DFT results

Calculations on wurtzite GaN with 6.25% Zn on the cation sublattice compensated by V_N on 2.08% of N sites (unstressed single-domain crystal, disorder represented by a single Ga₄₅Zn₃N₄₇ quasirandom cell) with r2SCAN+rVV10 yield a clamped-ion piezoelectric constant e33 of -0.82 C/m², an internal-strain part of the piezoelectric constant e33 of 1.64 C/m² and a clamped-ion elastic constant C33 of 448 GPa.
Calculations on w-AlN:Sc with Sc at 33.3% of cation sites ((0001) film, -3% biaxial strain, one Al₃₂Sc₁₆N₄₈ SQS, single-domain) with r2SCAN+rVV10 yield a clamped-ion piezoelectric constant e33 of -0.72 C/m², an internal-strain part of the piezoelectric constant e33 of 2.21 C/m² and a clamped-ion elastic constant C33 of 410 GPa.
With r2SCAN+rVV10, we obtain for ytterbium-doped Hf₀.₅Zr₀.₅O₂ in the polar Pca2_1 phase, Yb on 12.5% of cation sites with compensating V_O on 3.12% of O sites (at zero stress, single quasirandom Hf₁₄Zr₁₄Yb₄O₆₂ supercell without domain walls, tensor axes: 1 long axis, 3 along P (P = 0 in fluorite)) (remark: functionals disagree widely) a clamped-ion piezoelectric constant e33 of 0.50 C/m² and an internal-strain part of the piezoelectric constant e33 of -1.17 C/m².
Calculations on wurtzite Ga0.75Sc0.25N with La on 2.08% of the cation sites (stress-free, one quasi-random Ga35Sc12LaN48 cell, single domain) with r2SCAN+rVV10 yield a clamped-ion piezoelectric constant e33 of -0.89 C/m², an internal-strain part of the piezoelectric constant e33 of 2.47 C/m² and a clamped-ion elastic constant C33 of 374 GPa.
With r2SCAN+rVV10, we obtain for wurtzite Al0.67Sc0.33N with Ga on 8.33% of the cation sites ((0001) film at +2% biaxial strain, one quasi-random Al28Sc16Ga4N48 cell, single domain) a clamped-ion piezoelectric constant e33 of -0.40 C/m², an internal-strain part of the piezoelectric constant e33 of 3.62 C/m² and a clamped-ion elastic constant C33 of 339 GPa.
With r2SCAN+rVV10, we obtain for wurtzite AlN with Zn on 16.7% of the cation sites and Ti on 16.7% of the cation sites ((0001) film at -3% biaxial strain, one quasi-random Al32Zn8Ti8N48 cell, single domain) a clamped-ion piezoelectric constant e33 of -0.88 C/m², an internal-strain part of the piezoelectric constant e33 of 1.75 C/m² and a clamped-ion elastic constant C33 of 480 GPa.
Calculations on Ca/Hf co-substituted wurtzite AlN with cation-site fractions of 16.7% Ca and 16.7% Hf (unstressed single-domain crystal, disorder represented by a single Al₃₂Ca₈Hf₈N₄₈ quasirandom cell) with r2SCAN+rVV10 yield a clamped-ion piezoelectric constant e33 of -0.50 C/m², an internal-strain part of the piezoelectric constant e33 of 2.24 C/m² and a clamped-ion elastic constant C33 of 373 GPa.
With r2SCAN+rVV10, we obtain for Y- and Ta-codoped o-HfO₂ (Pca2₁), Y at 6.25% and Ta at 6.25% of the cation sublattice ((001) film, +2% biaxial strain, Hf₂₈Y₂Ta₂O₆₄ SQS cell, single domain, axis 1 = long axis, axis 3 ∥ P (fluorite reference)) a clamped-ion piezoelectric constant e33 of 0.58 C/m², an internal-strain part of the piezoelectric constant e33 of -2.70 C/m² and a clamped-ion elastic constant C33 of 432 GPa.
Calculations on polar orthorhombic (Pca21) Hf0.5Zr0.5O2 with Y on 6.25% of the cation sites and compensating vacancies on 1.56% of the O sites ((111) film at +3% biaxial strain, one quasi-random Hf15Zr15Y2O63 cell, single domain, axis 1 the long one and 3 along the polarization as counted from fluorite) with r2SCAN+rVV10 yield a clamped-ion piezoelectric constant e33 of 0.53 C/m², an internal-strain part of the piezoelectric constant e33 of -2.45 C/m² and a clamped-ion elastic constant C33 of 412 GPa.
Calculations on polar orthorhombic (Pca21) HfO2 with Al on 6.25% of the cation sites and V on 6.25% of the cation sites (stress-free, one quasi-random Hf28Al2V2O64 cell, single domain, axis 1 the long one and 3 along the polarization as counted from fluorite) with r2SCAN+rVV10 yield a clamped-ion piezoelectric constant e33 of 0.50 C/m², an internal-strain part of the piezoelectric constant e33 of -2.30 C/m² and a clamped-ion elastic constant C33 of 462 GPa.
Calculations on wurtzite AlN with Li on 4.17% of the cation sites and Ti on 8.33% of the cation sites (stress-free, one quasi-random Al42Ti4Li2N48 cell, single domain) with r2SCAN+rVV10 yield a clamped-ion piezoelectric constant e33 of -0.52 C/m², an internal-strain part of the piezoelectric constant e33 of 2.16 C/m² and a clamped-ion elastic constant C33 of 440 GPa.
Calculations on Pca2₁ HfO₂ with 6.25% Ti on the cation sites ((001) film, +2% biaxial strain, Hf₃₀Ti₂O₆₄ SQS cell, single domain, axis 1 = long axis, axis 3 ∥ P (fluorite reference)) with r2SCAN+rVV10 yield a clamped-ion piezoelectric constant e33 of 0.58 C/m², an internal-strain part of the piezoelectric constant e33 of -2.79 C/m² and a clamped-ion elastic constant C33 of 438 GPa.
Calculations on wurtzite Al0.75Sc0.25N with Y on 16.7% of the cation sites ((0001) film at +3% biaxial strain, one quasi-random Al28Sc12Y8N48 cell, single domain) with r2SCAN+rVV10 yield a clamped-ion piezoelectric constant e33 of -0.28 C/m², an internal-strain part of the piezoelectric constant e33 of 3.68 C/m² and a clamped-ion elastic constant C33 of 318 GPa.
With r2SCAN+rVV10, we obtain for orthorhombic Pca2_1 Hf₀.₅Zr₀.₅O₂ with La and Al on 6.25% and 6.25% of the cation sites and compensating V_O on 3.12% of the O sites (at zero stress, single quasirandom Hf₁₄Zr₁₄La₂Al₂O₆₂ supercell without domain walls, tensor axes: 1 long axis, 3 along P (P = 0 in fluorite)) (remark: the polar phase is strongly distorted) a clamped-ion piezoelectric constant e33 of 0.43 C/m², an internal-strain part of the piezoelectric constant e33 of -1.95 C/m² and a clamped-ion elastic constant C33 of 432 GPa.
Calculations on Mg/Ti co-substituted wurtzite AlN with cation-site fractions of 4.17% Mg and 4.17% Ti (unstressed single-domain crystal, disorder represented by a single Al₄₄Mg₂Ti₂N₄₈ quasirandom cell) with r2SCAN+rVV10 yield a clamped-ion piezoelectric constant e33 of -0.47 C/m², an internal-strain part of the piezoelectric constant e33 of 2.07 C/m² and a clamped-ion elastic constant C33 of 453 GPa.
Calculations on wurtzite GaN with Sc on 29.2% of the cation sites (stress-free, one quasi-random Ga34Sc14N48 cell, single domain) with r2SCAN+rVV10 yield a clamped-ion piezoelectric constant e33 of -0.88 C/m², an internal-strain part of the piezoelectric constant e33 of 2.46 C/m² and a clamped-ion elastic constant C33 of 371 GPa.
Calculations on polar orthorhombic (Pca21) ZrO2 with Ce on 6.25% of the cation sites ((001) film at -2% biaxial strain, one quasi-random Zr30Ce2O64 cell, single domain, axis 1 the long one and 3 along the polarization as counted from fluorite) with r2SCAN+rVV10 yield a clamped-ion piezoelectric constant e33 of 0.70 C/m², an internal-strain part of the piezoelectric constant e33 of -1.81 C/m² and a clamped-ion elastic constant C33 of 433 GPa.
With r2SCAN+rVV10, we obtain for w-AlN:Gd with Gd at 16.7% of cation sites ((0001) film, +1% biaxial strain, one Al₄₀Gd₈N₄₈ SQS, single-domain) a clamped-ion piezoelectric constant e33 of -0.48 C/m², an internal-strain part of the piezoelectric constant e33 of 2.26 C/m² and a clamped-ion elastic constant C33 of 398 GPa.
With r2SCAN+rVV10, we obtain for lanthanum-doped HfO₂ in the polar Pca2_1 phase, La on 6.25% of cation sites with compensating V_O on 1.56% of O sites (at zero stress, single quasirandom Hf₃₀La₂O₆₃ supercell without domain walls, tensor axes: 1 long axis, 3 along P (P = 0 in fluorite)) a clamped-ion piezoelectric constant e33 of 0.58 C/m², an internal-strain part of the piezoelectric constant e33 of -2.04 C/m² and a clamped-ion elastic constant C33 of 436 GPa.
With r2SCAN+rVV10, we obtain for w-GaN:B with B at 8.33% of cation sites ((0001) film, -1% biaxial strain, one Ga₄₄B₄N₄₈ SQS, single-domain) a clamped-ion piezoelectric constant e33 of -0.90 C/m², an internal-strain part of the piezoelectric constant e33 of 1.33 C/m² and a clamped-ion elastic constant C33 of 506 GPa.
With r2SCAN+rVV10, we obtain for scandium-doped ZrO₂ in the polar Pca2_1 phase, Sc on 6.25% of cation sites with compensating V_O on 1.56% of O sites ((001) film, +1% biaxial strain, Zr₃₀Sc₂O₆₃ SQS cell, single domain, axis 1 = long axis, axis 3 ∥ P (fluorite reference)) a clamped-ion piezoelectric constant e33 of 0.60 C/m², an internal-strain part of the piezoelectric constant e33 of -2.34 C/m² and a clamped-ion elastic constant C33 of 411 GPa.
Calculations on gallium-doped Hf₀.₅Zr₀.₅O₂ in the polar Pca2_1 phase, Ga on 6.25% of cation sites with compensating V_O on 1.56% of O sites ((111) film, +2% biaxial strain, Hf₁₅Zr₁₅Ga₂O₆₃ SQS cell, single domain, axis 1 = long axis, axis 3 ∥ P (fluorite reference)) with r2SCAN+rVV10 (remark: functionals disagree widely) yield a clamped-ion piezoelectric constant e33 of 0.55 C/m² and an internal-strain part of the piezoelectric constant e33 of -1.97 C/m².
With r2SCAN+rVV10, we obtain for Ca- and Nb-codoped o-HfO₂ (Pca2₁), Ca at 3.12% and Nb at 6.25% of the cation sublattice (at zero stress, single quasirandom Hf₂₉Nb₂CaO₆₄ supercell without domain walls, tensor axes: 1 long axis, 3 along P (P = 0 in fluorite)) a clamped-ion piezoelectric constant e33 of 0.62 C/m², an internal-strain part of the piezoelectric constant e33 of -2.00 C/m² and a clamped-ion elastic constant C33 of 449 GPa.
Calculations on dysprosium-doped ZrO₂ in the polar Pca2_1 phase, Dy on 18.8% of cation sites with compensating V_O on 4.69% of O sites (at zero stress, single quasirandom Zr₂₆Dy₆O₆₁ supercell without domain walls, tensor axes: 1 long axis, 3 along P (P = 0 in fluorite)) with r2SCAN+rVV10 (remark: the polar phase is strongly distorted; a more distorted form of the stress-free polar phase is lower) yield a clamped-ion piezoelectric constant e33 of 0.42 C/m², an internal-strain part of the piezoelectric constant e33 of -0.63 C/m² and a clamped-ion elastic constant C33 of 419 GPa.
With r2SCAN+rVV10, we obtain for w-Al₀.₇₅Sc₀.₂₅N:Y with Y at 8.33% of cation sites ((0001) film, +1% biaxial strain, one Al₃₂Sc₁₂Y₄N₄₈ SQS, single-domain) a clamped-ion piezoelectric constant e33 of -0.43 C/m², an internal-strain part of the piezoelectric constant e33 of 3.07 C/m² and a clamped-ion elastic constant C33 of 353 GPa.
Calculations on Ca/Zr co-substituted wurtzite AlN with cation-site fractions of 16.7% Ca and 16.7% Zr ((0001) film, -3% biaxial strain, one Al₃₂Ca₈Zr₈N₄₈ SQS, single-domain) with r2SCAN+rVV10 yield a clamped-ion piezoelectric constant e33 of -0.69 C/m², an internal-strain part of the piezoelectric constant e33 of 1.78 C/m² and a clamped-ion elastic constant C33 of 407 GPa.
With r2SCAN+rVV10, we obtain for Mg/Hf co-substituted wurtzite GaN with cation-site fractions of 16.7% Mg and 16.7% Hf (unstressed single-domain crystal, disorder represented by a single Ga₃₂Mg₈Hf₈N₄₈ quasirandom cell) a clamped-ion piezoelectric constant e33 of -0.77 C/m², an internal-strain part of the piezoelectric constant e33 of 2.43 C/m² and a clamped-ion elastic constant C33 of 390 GPa.
Calculations on w-GaN:Gd with Gd at 8.33% of cation sites ((0001) film, 0% biaxial strain, one Ga₄₄Gd₄N₄₈ SQS, single-domain) with r2SCAN+rVV10 yield a clamped-ion piezoelectric constant e33 of -0.88 C/m², an internal-strain part of the piezoelectric constant e33 of 1.93 C/m² and a clamped-ion elastic constant C33 of 423 GPa.
With r2SCAN+rVV10, we obtain for barium-doped ZrO₂ in the polar Pca2_1 phase, Ba on 6.25% of cation sites with compensating V_O on 3.12% of O sites ((111) film, 0% biaxial strain, Zr₃₀Ba₂O₆₂ SQS cell, single domain, axis 1 = long axis, axis 3 ∥ P (fluorite reference)) a clamped-ion piezoelectric constant e33 of 0.56 C/m², an internal-strain part of the piezoelectric constant e33 of -2.30 C/m² and a clamped-ion elastic constant C33 of 391 GPa.
Calculations on phosphorus-substituted Al₀.₇₅Sc₀.₂₅N in the wurtzite structure at an anion-site concentration of 2.08% (unstressed single-domain crystal, disorder represented by a single Al₃₆Sc₁₂PN₄₇ quasirandom cell) with r2SCAN+rVV10 yield a clamped-ion piezoelectric constant e33 of -0.48 C/m², an internal-strain part of the piezoelectric constant e33 of 2.68 C/m² and a clamped-ion elastic constant C33 of 385 GPa.
With r2SCAN+rVV10, we obtain for lanthanum-doped HfO₂ in the polar Pca2_1 phase, La on 6.25% of cation sites with compensating V_O on 1.56% of O sites ((111) film, -3% biaxial strain, Hf₃₀La₂O₆₃ SQS cell, single domain, axis 1 = long axis, axis 3 ∥ P (fluorite reference)) a clamped-ion piezoelectric constant e33 of 0.60 C/m², an internal-strain part of the piezoelectric constant e33 of -2.54 C/m² and a clamped-ion elastic constant C33 of 478 GPa.
With r2SCAN+rVV10, we obtain for polar orthorhombic (Pca21) Hf₀.₅Zr₀.₅O₂ with La on 3.12% of the cation sites and F on 1.56% of the anion sites (at zero stress, single quasirandom Zr₁₆Hf₁₅LaO₆₃F supercell without domain walls, tensor axes: 1 long axis, 3 along P (P = 0 in fluorite)) a clamped-ion piezoelectric constant e33 of 0.62 C/m², an internal-strain part of the piezoelectric constant e33 of -2.22 C/m² and a clamped-ion elastic constant C33 of 429 GPa.